First-principles data

The ($\mathrm{Sc_{Zr}}$ + $\mathrm{Nb_{Zr}}$) complex in baddeleyite (zirconium oxide) (charge -1, spin 1/2, about C1 symmetry, nucleus: Zr with 7 O at 2.04 to 2.29 Å, 3.41 Å from the atom with the most spin) was studied in DD-PBE0 on HSE06 geometries (remark: hardly checked against measurements for such a metal; the isotropic part is numerically unsure by about 3 MHz; the isotropic part lacks core polarization), where its ⁹¹Zr Fermi contact term A$_{iso}$ equals -14.7 MHz.
initially bare GaN(10$\bar{1}$0) with 4.1 N per nm² removed and 3 Br put in place of each (0.99 nm² surface cell) was studied in r2SCAN+rVV10 (remark: a rebuilt layer, which a real surface needn't reach), where its initial mean Bader charge of surface Ga later bonded to 1 added Br equals 1.62 e, its mean net atomic charge (Bader) after modification, surface Ga with 1 added Br neighbors equals 1.60 e, its average initial length of the Ga–N back bonds left unbroken by the modification, for surface Ga atoms that bond to 1 added Br equals 1.918 Å and its average length of the unbroken Ga–N back bonds after surface modification, for surface Ga atoms with 1 added Br attached equals 1.910 Å.